DFT results

SmScP2 (R-3m), on the lattice of LaScP2; PBEsol+SOC; computed band gap 0.00 eV
Mg2Be2ZnTe5 (magnesium beryllium zinc telluride) (R3m), at 1 GPa; r2SCAN; computed band gap 0.00 eV
Sr3MgZr4O12 (strontium magnesium zirconium oxide) (P-42m); HSE06; computed band gap 5.38 eV
carbon dioxide-III (Cmce); PBEsol+D3; computed band gap 6.56 eV
TiPdNi4 (F-43m), +2.4% uniaxial strain along [001]; revTPSS; computed band gap 0.00 eV
HfMnGaC (hafnium manganese gallium carbide) (P-6m2); WC; computed band gap 0.00 eV
Sc2InGaO6 (R-3), R-3 order with 33% unlike pairs; B3LYP; computed band gap 5.18 eV
orthorhombic potassium aluminate, -1.6% biaxial strain in the (001) plane; r2SCAN; computed band gap 5.04 eV
Sn2HfS6 (tin hafnium sulfide), sheet, on the lattice of Sn2PtS6; HSE06; computed band gap 2.00 eV
SSe5Te4Ti5 (P3m1); HSE06+D3(BJ); computed band gap 0.00 eV
intermetallic CdZn5 (Cmmm); WC; computed band gap 0.00 eV
intermetallic Nb5Mo (P4/mmm), +1.8% shear strain between [001] and [110]; r2SCAN; computed band gap 0.00 eV